Simulation summary

WC predicts that Ag1 Co1 Cu1 Sn1 [F-43m] (at 5 gigapascals) has a density of states N(E) averaged over approximately EF ± 0.2 eV of 0.692 states/eV per atom, a Fermi velocity averaged over the Fermi surface of 4.741 10⁵ m/s and a spin polarization P close to the Fermi level of -17.61 %.

HSE06@PBE predicts that As1 S1 Se2 Tl3 [Cm] has a calculated minimum direct band gap of 0.778 eV.

MACE-MPA-0 (machine-learned potential) gives fluorite-type stannic oxide a structural energy difference relative to the P63/mmc form of -251.1 meV/atom.

DFT (PBE) predicts that Cd7 Se8 Zn1 [P3m1] has a me* of 0.06 m_0.

DFT (r2SCAN) predicts that C1 Hf3 N2 [C2/m] (C2/m ordering, 39% unlike pairs) has a volume of 11.8 Å³/atom.

DFT (PBE) gives wurtzite magnesium sulphide [P6_3mc] an elastic modulus C33 of 77.05 GPa and an elastic modulus C44 of 20.10 GPa.

DFT (PBEsol) gives a free-standing 2D crystal of Cd1 Cl4 Mn1 (uniaxial strain εyy = +1%, y in-plane and ⊥ shortest lattice vector) (remark: doubtful) a me* of 0.97 m_0.

DFT (PBE) gives AlTaO4 (aluminium tantalate) [P-4m2] (at 4 gigapascals) an a of 3.399 Å, a lattice constant c of 5.137 Å, a ρ_calc of 7.610 g/cm³, a mean NN distance of 1.917 Å, a shortest O–neighbor distance in the first coordination shell of 1.917 Å and a largest O–ligand distance in the first coordination shell of 1.917 Å. Experiment gives AlTaO4 (alumotantite, Pbcn) at ambient pressure a density of 7.47 g/cm³.